At the r2SCAN+SOC level, a neutral In-on-P antisite (site 1 of 7) in In7GaP7Sb in Cm (32-atom cell, from the pure elements) (remark: doubtful: it includes the strain energy of another functional's geometry) shows a formation energy E_f of 2.28 eV.
At the DFT (r2SCAN) level, a neutral lanthanum monovacancy (next to 1 Ir) in La₅IrGa₂ in Pbam (32-atom cell, from the pure elements) shows a formation energy E_f of 2.72 eV.
According to AM05, a neutral indium monovacancy (site 2 of 2) in ordered In₀.₆Ga₀.₄N in Imm2 (30-atom cell, from the pure elements) (remark: doubtful: it includes the strain energy of another functional's geometry) has a formation energy E_f of 6.14 eV.
At the DFT-PBEsol level, a neutral titanium monovacancy (6-fold site) in Ti₇Al₆ in R3̄m (52-atom cell, Al-rich) shows a formation energy E_f of 0.59 eV.
At the DFT-PBEsol level, a neutral mercury monovacancy (site 3 of 3) in Hg₃ZnSe₂Te₂ in R3m (32-atom cell, from the pure elements) (remark: doubtful) shows a formation energy E_f of 1.00 eV.
According to DFT (r2SCAN), a neutral lead monovacancy in PbCd₃S₄ in Pm (32-atom cell, from the pure elements) has a formation energy E_f of 2.17 eV.
At the PET-OMat-S (machine-learned potential) level, a neutral hafnium monovacancy (site 3 of 5) in Hf₅NbAl₂C₄ in P3m1 (36-atom cell, from the pure elements) shows a formation energy E_f of 4.97 eV.
At the DFT (r2SCAN) level, a neutral copper monovacancy (next to 4 Ag and 8 Cu) in Ag₆Cu₅Al in Amm2 (36-atom cell, from the pure elements) shows a formation energy E_f of 0.64 eV.